First-principles data

CrTiN2 in Cm by PBEsol => mean distance from the Ti site to its 6 nearest neighbours 2.113 Å
NpSi3 in P4/mmm by HSE06 => density of states within about 0.4 eV of the Fermi level 0.433 states/eV per atom, largest spin moment on one atom 3.211 μB
C2H12Ga2N2 in P21/c, +1.5% shear strain between [001] and [010] by r2SCAN+rVV10 => calculated smallest direct gap 5.193 eV
mercury telluride in P6422 by PBEsol+D3(BJ) => density of states within about 0.2 eV of the Fermi level 0.032 states/eV per atom
AgCd2InSe4 in I-42m by PET-OMAD-S+D3(BJ) (machine-learned potential) => bulk modulus 57 GPa
tellurium dioxide in P-421m by RPA@r2SCAN => formation energy -1.08 eV per atom; vs measured: TeO2 (P41212): formation enthalpy -322.4 kJ/mol (298 K)
CoPd5 in R32, -1% biaxial strain in the (0001) plane by PBEsol => strain normal to the (0001) plane 0.866 %
FeCoPdNi in P2/m by WC => density of states within about 0.2 eV of the Fermi level 0.910 states/eV per atom, mean Fermi velocity 3.229 10⁵ m/s, spin polarisation near the Fermi level -68.17 %, largest spin moment on one atom 2.899 μB
AlAsSiS in P3m1, under biaxial strain of -0.5% in the (0001) plane by r2SCAN+D3(BJ) => volume 22.3 Å³ per atom
CuV2S6 in C2/m by optB88-vdW (remark: doubtful) => density of states within about 0.2 eV of the Fermi level 0.457 states/eV per atom
BaAl2ZrO6 in P21/c by r2SCAN+rVV10 => calculated smallest direct gap 4.613 eV
NbPt2Se5Te in P3m1 by r2SCAN-L => density of states within about 0.2 eV of the Fermi level 0.356 states/eV per atom
TaCo3Si5 in I-4m2 by PET-OMat-S (machine-learned potential) => bulk modulus 175 GPa
A15 trimolybdenum silicide, under biaxial strain of +3% in the (001) plane, other dimensions fixed by PBEsol => reflectance at 589 nm 58.12 %, refractive index at 589 nm 4.195, extinction coefficient at 589 nm 3.616, refractive index at 193 nm 1.556, extinction coefficient at 193 nm 2.619
TaAg3 in P4/nmm by LDA (remark: doubtful: it includes the strain energy of another functional's geometry) => formation energy 0.08 eV per atom
Ge3S4Te2 in P3m1, under biaxial strain of +0.5% in the (0001) plane by r2SCAN+D3(BJ) => lattice constant a 3.472 Å, density 4.964 g/cm³, mean distance to the nearest neighbour 2.537 Å, shortest distance from S to its first shell of neighbours 2.398 Å, longest distance from S to its first shell of neighbours 2.431 Å, strain normal to the (0001) plane -0.328 %